thermal ALD process for Ti5Si3 with TiI4 as the first precursor and SiH4 as the second reactant on Si- and Ti-co-terminated Ti5Si3(0001), doses: 10 Pa for 2 s then 100 Pa for 10 s, with 5 s purges; a mean-field microkinetic model on RPBE//rev-vdW-DF2 (worse than guessing on published processes) (remark: this model missed its lab check; no growth of Ti5Si3; that may be false, as this functional puts deposition too far uphill); net Si growth per cycle at 300 °C 0.019 atoms/nm²; net Ti growth per cycle at 300 °C 0.0097 atoms/nm²